Q: What does ωB97M-V//ωB97X-D3(BJ) give for the complex formed between Ta(CH3)3Cl2 and NH2 prior to the gas-phase abstraction yielding Ta(CH2)(CH3)2Cl2 and NH3 (2S+1 = 2) (remark: not checked against measurements)?
A: The 298 K enthalpy referenced to the isolated reactants is -110.2 kJ/mol.

Task: estimate the DD-PBE0 on HSE06 geometries result for B on Ga's site next to Ga on As's site in zinc-blende GaAs in F-43m (charge +1, spin 1/2, about Cs symmetry, nucleus: Ga with 4 As at 2.45 to 2.47 Å, 6.24 Å from the atom with the most spin, mean of 2 alike) (remark: probably depends on the cell's size; the isotropic part lacks core polarization).
Answer: isotropic hyperfine parameter a(⁶⁹Ga) 14.0 MHz and Ga-69 dipolar hyperfine constant A_dip (A∥ = A_iso + 2A_dip) 6.11 MHz

Task: estimate the rev-vdW-DF2 result for O2(ads) on Rh(211) with an initial acetylacetonate coverage of 1.7 per nm² (1.78 nm² cell, acac: acetylacetonate) (remark: an adsorbed state may be short-lived).
Answer: Bader net charge Q_ads -0.67 e, work-function difference between the surface with and without the adsorbate 0.16 eV and largest harmonic frequency of the adsorbed species 763 1/cm

Q: What does PBEsol give for the band of the antisymmetric C-H stretch of CH3 bonded to Si (6 modes per cell) at the reacting site after the step SiMe3(NMe2) → SiMe3* + NMe2* on bare InAs(110) (1.6 nm² cell) (remark: not checked against measurements; the product may have lower forms; rough, from few k-points)?
A: The total in-plane IR intensity per cell (both components added) is 14 km/mol.